Simulation summary

PBEsol on r2SCAN+rVV10 geometries predicts that (La, P) co-doped anatase TiO$_{2}$ (1 La_Ti + 1 P_Ti in 16 f.u.) (relaxed to zero stress, lowest-energy configuration sampled, SG P1, axes as in ideal anatase, a ≤ b) (remark: not checked against measurements) has an avg. Ti Born effective charge (BEC, aa component) of 6.59 e, a mean Born effective charge Z*$_{bb}$ of Ti of 5.75 e, a mean titanium Born dynamical charge along c of 5.23 e, an avg. La Born effective charge (BEC, aa component) of 3.55 e, a mean Born effective charge Z*$_{bb}$ of La of 4.99 e and a mean lanthanum Born dynamical charge along c of 5.37 e.